Computed values

Q: What does TASK give for AgInMg₂S₄ [Cm]?
A: The calculated excess of the least direct gap over the band gap in TASK is 0.03 eV.

Q: What does TASK give for chalcopyrite CuGaS2 [I-42d]?
A: The calculated excess of the least direct gap over the band gap in TASK is 0.00 eV.

Task: estimate the TASK result for MgSSe₂Zn₂ [P3m1].
Answer: calculated excess of the least direct gap over the band gap in TASK 0.00 eV

Task: estimate the TASK result for As₂Cd₃Ga₂P₂S₄Si₂ [P2].
Answer: calculated excess of the least direct gap over the band gap in TASK 0.00 eV

Task: estimate the TASK result for orthorhombic cadmium diphosphide.
Answer: calculated excess of the least direct gap over the band gap in TASK 0.26 eV

Q: What does TASK give for GaPSe₄ [I4̄]?
A: The calculated excess of the least direct gap over the band gap in TASK is 0.40 eV.

Task: estimate the TASK result for niobium oxyphosphate (NbO(PO₄)) [Cc].
Answer: calculated excess of the least direct gap over the band gap in TASK 0.14 eV

Task: estimate the TASK result for 2H delafossite copper aluminum oxide.
Answer: calculated excess of the least direct gap over the band gap in TASK 0.57 eV

Q: What does TASK give for layered LiO₂Rh?
A: The calculated excess of the least direct gap over the band gap in TASK is 0.02 eV.

Q: What does TASK give for Be₃Se₄Zn [P4̄3m]?
A: The calculated excess of the least direct gap over the band gap in TASK is 0.00 eV.

Q: What does TASK give for tin monoxide (SnO) [P31c]?
A: The calculated excess of the least direct gap over the band gap in TASK is 0.18 eV.

Task: estimate the TASK result for As₂CaGaO₂YZn [R3m].
Answer: calculated excess of the least direct gap over the band gap in TASK 0.00 eV

Task: estimate the TASK result for BaS₄SnSr₂ [Cm].
Answer: calculated excess of the least direct gap over the band gap in TASK 0.00 eV

Task: estimate the TASK result for InLiS₄Zn₂ [I4̄2m].
Answer: calculated excess of the least direct gap over the band gap in TASK 0.00 eV

Q: What does TASK give for O₁₀Sn₃Ti₂ [Pca2₁]?
A: The calculated excess of the least direct gap over the band gap in TASK is 0.00 eV.

Task: estimate the TASK result for ordered Hf₀.₅Ti₀.₅S₃ [P1̄].
Answer: calculated excess of the least direct gap over the band gap in TASK 0.04 eV

Q: What does TASK give for GaAlP2 [P-4m2]?
A: The calculated excess of the least direct gap over the band gap in TASK is 0.22 eV.

Task: estimate the TASK result for half-Heusler MgNaP.
Answer: calculated excess of the least direct gap over the band gap in TASK 0.67 eV

Q: What does TASK give for O₂SnZn [P4₂/m]?
A: The calculated excess of the least direct gap over the band gap in TASK is 0.33 eV.

Q: What does TASK give for gallium phosphide (GaP)?
A: The calculated excess of the least direct gap over the band gap in TASK is 0.80 eV.

Task: estimate the TASK result for Y2InN3 [Immm].
Answer: calculated excess of the least direct gap over the band gap in TASK 0.37 eV

Q: What does TASK give for ScAlCTe [P41]?
A: The calculated excess of the least direct gap over the band gap in TASK is 0.22 eV.

Task: estimate the TASK result for AsN₄Y₃ [R3m].
Answer: calculated excess of the least direct gap over the band gap in TASK 0.81 eV

Q: What does TASK give for ordered Hf₀.₅Zr₂.₅N₄ [R3̄m]?
A: The calculated excess of the least direct gap over the band gap in TASK is 0.20 eV.

Q: What does TASK give for CdSc2O4 [Pnma]?
A: The calculated excess of the least direct gap over the band gap in TASK is 0.03 eV.

Q: What does TASK give for germanium selenide (GeSe) [P6₃mc]?
A: The calculated excess of the least direct gap over the band gap in TASK is 0.93 eV.

Task: estimate the TASK result for spinel S₄Sc₂Zn.
Answer: calculated excess of the least direct gap over the band gap in TASK 0.00 eV

Task: estimate the TASK result for As₅Ga [Pna2₁].
Answer: calculated excess of the least direct gap over the band gap in TASK 0.00 eV

Task: estimate the TASK result for scandium bromide (ScBr₃) [P6₃/mcm].
Answer: calculated excess of the least direct gap over the band gap in TASK 0.00 eV

Q: What does TASK give for LiBeP [P63mc]?
A: The calculated excess of the least direct gap over the band gap in TASK is 0.56 eV.

Q: What does TASK give for lithium metaborate (LiBO₂) [I4̄2d]?
A: The calculated excess of the least direct gap over the band gap in TASK is 0.14 eV.

Q: What does TASK give for AlBr₄Cl₂Sc [C2]?
A: The calculated excess of the least direct gap over the band gap in TASK is 0.07 eV.